When Ag1 Mn3 N1 in P-4m2 is calculated with DFT (PBE) (remark: doubtful), the E_form is -0.08 eV per atom.